When tricarbonyl(trimethylenemethane)ruthenium adsorbed on a full inhibitor layer of HCOOH (bound by HCOOH + OH* → CHO2* + H2O; 4.1 per nm²), less one molecule per cell, on amorphous SiO2 with 4.1 OH per nm² (1.45 nm² cell) is calculated with transition-state theory on HSE06-D3(BJ)//r²SCAN+rVV10 (remark: not checked against measurements; one patch of a glass that a learned potential made; the slab has a lower form; with estimated vibrations), the Arrhenius E_des for intact molecular desorption at 250 °C is 0.48 eV, the log10 of the rate coefficient for molecular desorption in s⁻¹ at 150 °C is 11.9 and the log10 of the rate coefficient for molecular desorption in s⁻¹ at 250 °C is 13.0.

We ran HSE06 on a Cr substitutional on Zr (CrZr) in monoclinic ZrO2 (No. 14) (N↑ − N↓ equivalent to 1 μB at q = +1 and 2 μB at q = 0) (remark: such values missed their lab check) and found that its lattice relaxation energy in charge state +1, starting from the relaxed structure of charge state 0 is 1.09 eV, its Huang-Rhys parameter for charge state +1, from the relaxed geometry of charge state 0 is 28, its energy of the effective phonon mode at charge +1, 1D configuration coordinate for the +1/0 transition is 34 meV, its lattice relaxation energy in charge state 0, starting from the relaxed structure of charge state +1 is 1.29 eV, its Huang-Rhys parameter for charge state 0, from the relaxed geometry of charge state +1 is 35 and its energy of the effective phonon mode at charge 0, 1D configuration coordinate for the +1/0 transition is 32 meV.

We ran r²SCAN ΔSCF on r²SCAN+rVV10 geometries on a Si atom (bonded to 3 H and Cl, and to Si of the surface) of intact adsorbed SiH3Cl on bare NiSi (010) substrate (Pnma axes, b < a, c) (adsorbed at an areal density of 0.89/nm²) (remark: not checked against measurements; the thin slab distorts; the surface is metastable, as it has a lower form; partly dissociated, with a bond stretched by over 18%; at best metastable, as a reacted form is lower) and found that its ΔE_B(Si 2p3/2) relative to Si bound to 3 H and Cl in gaseous SiH3Cl, after adding the work function Φ of the adsorbate-free surface is -3.17 eV, its initial-state part of the Si 2p3/2 shift (relative to Si bonded to 3 H and Cl in gaseous SiH3Cl, after adding the adsorbate-free surface's work function) is 0.50 eV and its final-state (screening) part of the Si 2p3/2 shift (relative to Si bonded to 3 H and Cl in gaseous SiH3Cl, after adding the adsorbate-free surface's work function) is -3.67 eV.

When Zr on Y's site in rhombohedral YOF (R-3m) is calculated with r²SCAN with HSE06 band edges (remark: less sure for a partly filled d or f shell; the carriers may be the host's own; a charge may not be stable; the host's gap may be too narrow; this method missed its lab check), the ε(0/-1) − E_v is 5.92 eV, the E_c − ε(0/-1) is 0.72 eV, the ε(-1/-2) − E_v is 6.31 eV and the E_c − ε(-1/-2) is 0.33 eV.

When a free-standing (111) film of 4 cation layers cut from cubic (Fm-3m) HfO2 (bare, held to its symmetry) is calculated with r²SCAN+rVV10 (remark: the same calculation in HSE06 missed its lab check; keeps its phase only while its symmetry is held; the k-mesh can miss a band edge), the depth of the bulk valence band maximum below the average of the two surface vacuum levels is 7.17 eV.

When oxygen-vacancy–sulfur complex near the interface of an amorphous Al2O3 film on amorphous InGaZn4O7 (0.2 angstroms inside the Al2O3 (amorphous) from interface 1) is calculated with HISS (remark: one site in one model; shallow levels aren't counted; includes a wider rearrangement of the stack), the equilibrium charge state for E_F = E_VBM of a-InGaZn4O7 is 4 e and the thermodynamically stable charge state for E_F at the a-InGaZn4O7 CBM is 0.00 e.

When CHC(ads) → C2(ads) + H(ads) on Si-terminated RhSi(011) (MnP type, axes b < a < c) is calculated with RPBE//rev-vdW-DF2 (remark: not checked against measurements), the ΔE_r (each adsorbed species calculated separately) is 0.87 eV.

We ran r²SCAN + Landauer transport on Co solute at the (11-24)[1-100] STGB in hcp Ru (Ru-site substitution, solute areal density 1.55 nm⁻²) (remark: this method missed its lab check on pure metals' clean boundaries; what a magnetic solute adds depends strongly on the functional; the functionals differ on the solute's moment; may not be converged) and found that its solute contribution to the specific grain boundary resistance is 0.017 fΩ m², its specific resistance is 0.759 fΩ m², its 1 − T̄ (T̄ = mean electron transmission probability) is 57.2 % and its area-normalized Landauer conductance is 0.7540 ×10¹⁵ S/m².

We ran ωB97M-V/SMD//B3LYP-D4 on attack of H2O2 on the oxidized hafnium nitride surface model Hf(OH)3-NHHf(OH)3 in water that cleaves Hf–N and leaves O–O intact (1 M etchant, 3 more waters treated explicitly, bond from the metal to the incoming group forms first) (remark: this method missed its lab check; no saddle was found, so a constrained structure stands in for it; includes the metal's uptake of water; the metal may hold too few waters; forms with a further bridge, which can be much lower, were left out) and found that its Gibbs free energy of TS3 (Hf-N bond cleavage) relative to the separated reactants at 25 °C is -106.9 kJ/mol.

We ran r2SCAN on interstitial F at the metastable form of the coincidence interface of Al-terminated θ-CuAl2(001) with Ta-terminated WC-type TaN(0001) (most stable interstitial site, one solute atom per 1.08 nm², matched at 3:15 surface cells, rotated by 15°, TaN strained by 0.1% and -3.7%) (remark: not checked against measurements; an idealized interface, with no sites tried inside the TaN; the clean interface may be only metastable) and found that its E_seg relative to a bulk CuAl2 interstitial site (negative = bound) is -0.84 eV.

When interstitial Si at the Si core of the Frank partial of vacancy type in SiC (P63mc) (4H polytype, Burgers vector 1/4[0001], line along ⟨11-20⟩, fault plane (0001), lowest core structure found, one defect per 12.3 Å of line) is calculated with r2SCAN, the separation between the most favourable binding site and the centre of the dislocation core in charge state +1 is 0.7 Å and the percentage excess in Voronoi volume, in the pristine core, at its preferred site in charge state +1 is 8.9 %.

We ran ωB97X-D3(BJ) on gaseous MoO2Cl2(NMe3)⁻ (doublet, anion of: dichlorodioxo(trimethylamine)molybdenum) and found that its vibrational zero-point energy is 3.619 eV.

We ran rev-vdW-DF2 on the band of the antisymmetric Ge-H stretch of GeH3 bonded to Ge (4 modes per cell) at the reacting site after the step Ge2H6(g) → GeH3* + GeH3* (at the two atoms of one dimer (bare Ge and bare Ge)) on otherwise H-covered Si(001)-2×1 (2.4 nm² cell) (remark: the product may have lower forms) and found that its intensity-weighted mean harmonic frequency is 2065 cm-1.

When the Y_Hf defect at the head-to-tail 90° (011) domain wall in Pca21 HfO2 (twin operation (a,c,b) swapping the b and c axes, q = -1, defect position (0.5, 0.5, 0) in the non-polar parent cell, wall area per defect 74 Å²) is calculated with HSE06 on r²SCAN+rVV10 geometries (remark: not checked against measurements; the periodic cell distorts the wall's potential step; the wall slides freely from some places; uncorrected for its images' field, which can attract the wall), the trapping energy of the defect at the domain wall, positive if attractive is 0.085 eV.

We ran harmonic transition-state theory on rev-vdW-DF2 on the reaction Al(C2H5)* → Al* + C2H5* on Al-terminated RuAl(100) (remark: this method missed its lab check on barriers) and found that its lg(k_fwd/s⁻¹) at 200 °C is 10.9, its lg(k_fwd/s⁻¹) at 300 °C is 11.1, its lg(k_fwd/s⁻¹) at 400 °C is 11.3 and its common logarithm of the rate constant of the back reaction in s⁻¹ per site, at 300 °C and unit coverages is 9.2.

We ran one-shot HSE06 on r²SCAN+rVV10 orbitals and geometries on a free-standing θ-Al2O3(001) slab (C2/m) with 8 cation layers (indexing cell: 11.8 × 2.9 × 5.6 Å, adsorbates: none) (remark: not checked against measurements) and found that its E_surf (mean of both faces) is 1.90 J/m2, its energy relative to the bulk α (corundum, R-3c) phase is 298.7 meV per cation and its energy of the crystal that it was cut from relative to the bulk α (corundum, R-3c) phase is 45.1 meV per cation.

We ran transition-state theory on HSE06-D3(BJ)//r²SCAN+rVV10 on the reaction Ru(tmm)(CO)3 → Ru(tmm)(CO)2* + CO (Ru(tmm)(CO)3 = tricarbonyl(trimethylenemethane)ruthenium) at a full inhibitor layer of butanoic acid (bound by nPrCOOH + NH2* → C4H7O2* + NH3; 4.3 per nm²), less one molecule per cell, on a-Si3N4 with 4.3 NH2/nm² and 4.3 NH/nm² (supercell area 1.16 nm², p_gas = 10 Pa) (remark: not checked against measurements; its edge-sharing tetrahedra may be unusually reactive; one patch of a glass that a learned potential made; the slab has a lower form; with estimated vibrations) and found that its log₁₀ of the net reaction rate per surface site (s⁻¹) at 150 °C, side reactions ignored is -20.8, its log₁₀ of the net reaction rate per surface site (s⁻¹) at 250 °C, side reactions ignored is -16.9 and its log₁₀ of the net reaction rate per surface site (s⁻¹) at 350 °C, side reactions ignored is -14.2.

When a pair of neutral Ti and Sn atoms in vacuum (lowest electronic state obtained, classical binary collision, repulsive part of the potential only, energy in the centre-of-mass frame) is calculated with scalar-relativistic PBE0 (remark: not checked against measurements), the diffusion cross-section Q⁽¹⁾ at E = 100 eV is 4.58 Å², the diffusion cross-section Q⁽¹⁾ at E = 300 eV is 2.75 Å², the diffusion cross-section Q⁽¹⁾ at E = 1000 eV is 1.43 Å² and the diffusion cross-section Q⁽¹⁾ at E = 3000 eV is 0.734 Å².

We ran LDA on r²SCAN+rVV10 geometries on a ferroelectric Pca2_1 HfO2(001) film sandwiched between B-terminated TiB2(0001) electrodes under short-circuit conditions (monodomain ferroelectric 8 cation layers thick, AlB2-phase TiB2 strained to be commensurate with it, sharp interfaces, zero of polarization at cubic fluorite) (remark: not checked against measurements) and found that its out-of-plane E-field in the film (negative if depolarizing) is 2.6 MV/cm.

We ran PBEsol on the Σ9 (111)/(-1-15)[1-10] asymmetric tilt grain boundary in fcc Cu (remark: not checked against measurements; a lower structure may exist; may depend on the cell's size) and found that its separation work is 2.85 J/m2.

We ran HSE06 on r²SCAN geometries on an In atom (bonded to 6 O at 2.14 to 2.36 Å) in amorphous mixed oxide of indium, gallium and zinc in the atomic proportions 1:1:2 (undefected host, quenched structure no. 3) (remark: such values missed their lab check, which had only other elements; a learned potential made the glass) and found that its ¹¹⁵In quadrupolar coupling constant C_Q is -199 MHz.

When an O atom (bonded to 2 Ga and 2 Zn at 1.89 to 2.25 Å) in amorphous Ga-Zn oxide (Ga:Zn = 1:2) (defect-free, quenched sample 2) is calculated with HSE06 on r²SCAN geometries (remark: such values missed their lab check; a learned potential made the glass; the sign means little, as η is near 1), the electric quadrupole coupling constant C_Q of the O-17 nucleus is -3.46 MHz.

We ran RPBE on rescaled rev-vdW-DF2 geometries on a layer of atomic F on the Al-terminated θ-CuAl2(001) surface (5.5 F atoms/nm²) (remark: the same calculation in rev-vdW-DF2 missed its lab check on pure metals) and found that its mean adsorption energy per F atom (F taken from gaseous HF minus ½ H2, negative if exothermic) is -1.53 eV.

When Si on Ga's site next to a vacancy of Ga in beta-Ga2O3 (C2/m) (charge -1, spin 1/2, on the Ga site with 4 O at a mean 1.84 Å and the Ga site with 4 O at a mean 1.84 Å, about Cs symmetry, nucleus: Ga with 4 O at 1.83 to 1.87 Å, 4.14 Å from the atom with the most spin, mean of 2 alike) is calculated with PBEsol on HSE06 geometries (remark: this charge is never the stable one; the isotropic part lacks core polarization), the gallium-69 contact hyperfine constant is -13.1 MHz and the axial hyperfine coupling constant b of ⁶⁹Ga (with A∥ = a + 2b) is 0.99 MHz.

We ran r2SCAN on an O atom (bonded to 2 Ga and 1 Zn; 3.89 Å from the defect) at interstitial H (charge +1; as a hydroxyl; nearest metals Ga at 2.4 Å, Ga at 2.6 Å, Zn at 2.7 Å, Zn at 2.9 Å and In at 3.2 Å) in amorphous InGaZnO4 of low density (4.75 g/cm³) (remark: such values missed their lab check; a learned potential made the glass) and found that its electric quadrupole coupling constant C_Q of the O-17 nucleus is 3.42 MHz and its EFG asymmetry parameter η is 0.59.

When substitutional P on the Ge site at the (111) extrinsic stacking fault in Ge (No. 227) (charge state 0, with its electron or hole retained, as under heavy doping) is calculated with r²SCAN (VASP) (remark: not checked against measurements), the ΔE_seg (site adjacent to the fault plane, nearest position, negative = segregation favored) is -0.009 eV and the segregation energy at the lowest-energy site near the fault (negative = bound) is -0.031 eV.

When the initial uptake of bis(cyclopentadienyl)ruthenium after the inhibitor bis(dimethylamino)dimethylsilane (100 Pa; a full layer wherever it stays) on bare TiN(100) surface relative to an amorphous Si3N4 surface with NH2 and NH densities of 4.3 and 4.3 nm⁻² (precursor pressure of 10 Pa) is calculated with transition-state theory on rev-vdW-DF2//r²SCAN+rVV10 (no better than guessing on published processes) (remark: this method missed its lab check on sticking probabilities; first steps on ideal surfaces, not a film's selectivity; one patch of a glass that a learned potential made; the limits are for a further step that takes 1 s or no time; the slab has a lower form; this approach missed its lab check on selectivity; uptake on TiN(100) is rough), the lower limit of log10(uptake rate on TiN(100) / uptake rate on Si3N4) at 150 °C is 11.9, the lower limit of log10(uptake rate on TiN(100) / uptake rate on Si3N4) at 250 °C is 9.8, the lower limit of log10(uptake rate on TiN(100) / uptake rate on Si3N4) at 350 °C is 8.4, the log10(r_TiN(100)/r_Si3N4) upper bound (150 °C) is 16.9, the log10(r_TiN(100)/r_Si3N4) upper bound (250 °C) is 13.9 and the log10(r_TiN(100)/r_Si3N4) upper bound (350 °C) is 11.8.

We ran r2SCAN on B on Ge's site next to interstitial O in zinc-blende SiGe (F-43m) (an ordered alloy, in its lowest form at each charge) (remark: not checked against measurements) and found that its relaxation volume in charge state -1 with the Fermi level at the valence band maximum is -4.7 Å3, its V_rel (q = -1, E_F = CBM) is -1.9 Å3, its formation energy shift per percent of tensile biaxial (001) strain, q = -1, at E_F = E_V is 32 meV/%, its strain sensitivity of the defect formation energy under [110] uniaxial tensile stress, signed minimum over orientations (q = -1, Fermi level at VBM) is -40 meV/% and its strain coefficient of the formation energy (tension positive) for uniaxial loading along [110] with free lateral relaxation, most positive over orientations, charge -1, Fermi level at E_V is 71 meV/%.

When interstitial H2 in amorphous In-Ga-O (In:Ga = 2:1) (averaged over sites adjacent to voids, E_F at the CBM, relative to H2 gas) is calculated with HSE06 (remark: a learned potential made the glass; not checked against measurements), the formation energy of the 0 charge state without dissociation of H2 is 0.37 eV.

We ran PBE0-D3(BJ)//ωB97X-D3(BJ) on the gas-phase dissociative ionization e⁻ + TaCl(NMe2) → Ta(NMe2)⁺ + Cl + 2 e⁻ (remark: not checked against measurements; a ground state's spin is unsure) and found that its minimum energy thermochemically required for the reaction at 0 K is 11.41 eV.

We ran r²SCAN ΔSCF on an In atom (with a share of the trapped electrons; neighbours O at 2.04, 2.15, 2.19 and 2.53 Å; nearest metal Ga at 2.67 Å; 2.87 Å from the defect) at an O vacancy holding one H (charge -1; as H on metal; the missing O was bonded to 3 In and 1 Ga; nearest metals Ga at 1.7 Å, In at 2.4 Å, In at 2.6 Å, In at 2.9 Å and In at 3.4 Å) in amorphous mixed oxide of indium, gallium and zinc in the atomic proportions 3:1:1 (remark: not checked against measurements; a learned potential made the glass; it may ionize in a larger cell; metals trap two of the electrons, and in HSE06 such forms are almost never as stable as charge +1; includes a lasting rearrangement of the glass; without the cell's charged background, about 0.2 eV higher per unit of positive charge) and found that its ΔBE(In 3d) relative to the In mean in the defect-free film is -0.52 eV.

We ran PBEsol on Mn at the coincidence interface of Cu(111) with C-terminated 3C-SiC(-1-1-1) (one solute atom per 0.72 nm², matched at 13:9 surface cells, rotated by 13.9°, SiC strained by -1.4% and -1.4%) (remark: the same calculation in r2SCAN missed its lab check; an idealized interface, with no sites tried inside the SiC) and found that its Rice-Wang strengthening energy per solute atom (positive = strengthening, negative = embrittling), solute remaining on the Cu surface is 0.76 eV.